Cu2CdSnTe4(001)/LuNiSb(100) heterointerface | r²SCAN+rVV10 with HSE06 band edges | valence offset (film less substrate) -0.490 eV | conduction offset (film less substrate) -0.321 eV
RbHgF3(110)/cubic LaAlO3(110) heterointerface | r²SCAN+rVV10 with HSE06 band edges | valence offset (film less substrate) -0.898 eV | conduction offset (film less substrate) -3.54 eV
hexagonal MoS2(0001)/hexagonal CdS(0001)B heterointerface, coincidence cell 2 | r²SCAN+rVV10 with HSE06 band edges | valence offset (film less substrate) -0.0505 eV | conduction offset (film less substrate) -0.796 eV
CuBr(110)/Sr3As4(010) heterointerface | r²SCAN+rVV10 with HSE06 band edges | valence offset (film less substrate) -0.894 eV | conduction offset (film less substrate) 0.163 eV
Pnma LaLuO3(100) on F-43m ScNiSb(110), fit 2 | r²SCAN+rVV10 with HSE06 band edges | valence offset (film less substrate) -3.49 eV | conduction offset (film less substrate) 2.71 eV
ThOTe(001)/NaBr(100) heterointerface | r²SCAN+rVV10 with HSE06 band edges | valence offset (film less substrate) 1.71 eV | conduction offset (film less substrate) -3.08 eV
CaF2(111)/BaTe3(100) heterointerface | r²SCAN+rVV10 with HSE06 band edges | valence offset (film less substrate) -4.63 eV | conduction offset (film less substrate) 3.48 eV
Fd-3m Ge(100) on P42/nmc ZrO2(001) | r²SCAN+rVV10 with HSE06 band edges | valence offset (film less substrate) 4.58 eV | conduction offset (film less substrate) -0.443 eV [expt.: the interface of Ge with ZrO2: valence band offset = 3.36 eV (Ge's edge is the higher, PLD film, XPS), conduction band offset = 1.79 eV (ZrO2's edge is the higher, PLD film, XPS)]
Nd2O3(0001)/hexagonal MoS2(0001) heterointerface | r²SCAN+rVV10 with HSE06 band edges (remark: 4f levels left out) | valence offset (film less substrate) -1.65 eV | conduction offset (film less substrate) 2.17 eV
SnSb2Te4(0001)/Ca2Ge(100) heterointerface | r²SCAN+rVV10 with HSE06 band edges | valence offset (film less substrate) -0.236 eV | conduction offset (film less substrate) -0.713 eV
MgS(100)/ZnTe(110) heterointerface | r²SCAN+rVV10 with HSE06 band edges | valence offset (film less substrate) -0.505 eV | conduction offset (film less substrate) 1.30 eV
Cu2ZnSiS4(010)/ThSiO4(100) heterointerface | r²SCAN+rVV10 with HSE06 band edges | valence offset (film less substrate) 2.87 eV | conduction offset (film less substrate) -1.24 eV